Within r²SCAN+rVV10, an N atom (bonded to 2 H and C, and to Si of the surface) of intact adsorbed MeNH2 on bare Si(100), with buckled dimers (p(2×2)) (coverage 0.85 per nm²) is found to have a d(N–H) of 1.02 Å, a d(N–C) of 1.49 Å, a length of the N-Si bond to the substrate of 1.93 Å and a vertical offset Δz from the highest non-H atom of the pre-adsorption surface of 1.3 Å. Within r²SCAN+rVV10, a surface N atom (bonded to H and Si, and to Zr of the adsorbate; accepting an H bond from N; 0.1 Å above the adsorbate-free surface's top heavy atom) beside the adsorbed product of the step N-Zr(NMe2)3* + NH3 → N-Zr(NH2)(NMe2)2* + HNMe2 (earlier: Zr(NMe2)4 binds at N-H and loses NMe2 as HNMe2) on (0001) surface of β-Si₃N₄ with NH₂ and NH coverages of 6.0 and 6.0 nm⁻² (0.67 nm⁻² coverage) (remark: the product may have lower forms) is found to have a d(N–H) of 1.01 Å, a d(N–Si) of 1.69 Å, a surface–adsorbate N–Zr bond length of 2.16 Å and a H···acceptor distance of the hydrogen bond accepted from N of 2.27 Å. An N atom (bonded to 2 H and C, and to Hf of the surface) of intact adsorbed aniline on amorphous HfO2 with 6.7 F per nm² (coverage 0.84 per nm²) was studied in r²SCAN+rVV10 (remark: one small patch, and a learned potential made the glass; the surface is metastable, as it has a lower form), where its d(N–H) equals 1.02 Å, its d(N–C) equals 1.44 Å, its length of the N-Hf bond to the substrate equals 2.47 Å and its vertical offset Δz from the highest non-H atom of the pre-adsorption surface equals -0.4 Å. An N atom (bonded to 2 H and N, and to Si of the surface) of intact adsorbed N2H4 on dehydrated a-SiO₂ (strained, exposed Si sites, 1.4 free OH nm⁻²) (0.69 nm⁻² coverage) was studied in r²SCAN+rVV10 (remark: one small patch, and a learned potential made the glass; the surface is metastable, as it has a lower form), where its d(N–H) equals 1.02 Å, its bond distance R(N–N) equals 1.46 Å, its length of the N-Si bond to the substrate equals 1.90 Å and its vertical offset Δz from the highest non-H atom of the pre-adsorption surface equals 0.2 Å. A surface N atom (bonded to H and Al, and to Mo of the adsorbate; level with the adsorbate-free surface's top heavy atom) beside the adsorbed product of the step N-H* + MoO2Cl2 → N-MoO2Cl* + HCl on AlN(10-10), with one NH2 on each top Al and one H on each top N (coverage 1.08 per nm²) was studied in r²SCAN+rVV10 (remark: the product may have lower forms), where its d(N–H) equals 1.02 Å, its d(N–Al) equals 1.84 Å and its surface–adsorbate N–Mo bond length equals 1.93 Å. Within r²SCAN+rVV10, a surface N atom (bonded to H and 5 Ti; level with the adsorbate-free surface's top heavy atom) beside reacted CF3COOH (split into C2F3O2 (on Ti) and H (on N)) on clean (100) surface of TiN (0.86 nm⁻² coverage) (remark: other products may be lower) is found to have a d(N–H) of 1.02 Å, a smallest bonded N–Ti distance of 2.20 Å and a d_max(N–Ti) of 2.26 Å. An N atom (bonded to 2 H and N, and to Rh of the surface; one of 2 alike) of intact adsorbed N2H4 on clean Rh(111) (1.01 nm⁻² coverage) was studied in r²SCAN+rVV10, where its d(N–H) equals 1.02 Å, its bond distance R(N–N) equals 1.47 Å, its length of the N-Rh bond to the substrate equals 2.12 Å and its vertical offset Δz from the highest non-H atom of the pre-adsorption surface equals 2.1 Å. An N atom (bonded to H, C and N; donating an H bond to O) of intact adsorbed 1,2,4-triazole on (0001) face of ruthenium with 25% of its hcp hollows filled by oxygen in a 2×2 superstructure (0.99 nm⁻² coverage) was studied in r²SCAN+rVV10, where its d(N–H) equals 1.03 Å, its d(N–C) equals 1.33 Å, its bond distance R(N–N) equals 1.35 Å, its H···O hydrogen-bond length (as donor) equals 1.75 Å and its vertical offset Δz from the highest non-H atom of the pre-adsorption surface equals 1.8 Å.